| crystal | symmetry | system | theory | work function Φ [eV] |
|---|---|---|---|---|
| Sr₂Rh₇P₆ | P-42₁m | (001) surface | r2SCAN meta-GGA | 4.18 |
| SrGa2Al2 | I4/mmm | (110) surface | r2SCAN meta-GGA | 3.71 |